Computed values

DFT-PBE run on AgInOS [P3m1] finished: density of electronic states g(E) within roughly 0.2 eV on either side of the Fermi level = 0.407 states/eV per atom
PET-OMat-S (machine-learned potential) run on FePtPdNi [R3m] finished: bulk modulus B = 184 GPa
DFT-PBEsol run on MgCdZnSe3 [P3m1] finished: computed band-gap energy = 1.0 eV
MACE-MPA-0 (machine-learned potential) run on KNbSe3 [R3m] finished: E_form = -0.8 eV per atom
rSCAN run on AgBiPCl, atomically thin sheet (remark: doubtful) finished: electron affinity (EA) = 3.5 eV
PBEsol+D3(BJ) run on Ga4Se3S [P3m1] finished: lowest Γ-point phonon frequency excluding acoustic modes (imaginary reported as negative) = 25.90 cm-1
PET-OMat-S+D3(BJ) (machine-learned potential) run on Al7As3PSb3 [P1] finished: Debye characteristic temperature from elastic data = 344.9 K
PW91 run on LuScTa2O8 [Cm], -1% [100] uniaxial strain finished: electron band mass = 0.96 m_e
DFT-r2SCAN run on ZrSiC2 [P3m1], -1.6% biaxial strain parallel to (0001) finished: computed band-gap energy = 1.1 eV
DFT-PBEsol run on monoclinic tungsten diphosphide finished: density of electronic states g(E) within roughly 0.2 eV on either side of the Fermi level = 0.287 states/eV per atom
DFT-PBE run on Y2GaSn2As [Amm2] finished: mass density = 6.402 g/cc, nearest-neighbor distance averaged over all atoms = 2.978 Å, cell parameter a = 6.167 Å, lattice parameter b = 4.415 Å, unit cell dimension c = 10.67 Å, average As-site bond length (9 nearest neighbors) = 3.128 Å
PBE+U run on GdNi12B6 [R-3m] finished: atomic volume = 10 Å³/atom
DFT-PBEsol run on Mg3ZnO4 [C2/m], -2.4% biaxial strain parallel to (001) finished: strain energy = 12.71 meV per atom, average in-plane stress (tensile positive) = -9.162 GPa
DFT-r2SCAN run on Hf3Nb2N5 [R-3m], -0.5% [1-100] uniaxial strain finished: unit cell dimension c = 38.92 Å, mass density = 11.77 g/cc, nearest-neighbor distance averaged over all atoms = 2.224 Å, shortest Nb–neighbor distance in the first coordination shell = 2.228 Å, maximum first-shell Nb–neighbour separation r_max = 2.236 Å, average Poisson strain = 0.147 %
DFT (LDA) run on SnGeSe4 [P2/m] finished: atomic volume = 23 Å³/atom
DFT-r2SCAN run on Sn [Fm-3m], +1.2% uniaxial strain along [111] finished: density of electronic states g(E) within roughly 0.2 eV on either side of the Fermi level = 0.500 states/eV per atom, avg. Fermi velocity vF = 16.02 10⁵ m/s